{"compound": "Al1 Cl5 Y4", "space_group": "C2/m", "method": "DFT-r2SCAN", "calculated bandgap [eV]": 0.00}
{"compound": "As2 Nb1", "space_group": "C2/m", "system": "point defect Al(As) (8-fold site), 1 out of 24", "method": "DFT-r2SCAN", "remark": "doubtful", "ΔE_sub [eV]": 1.81}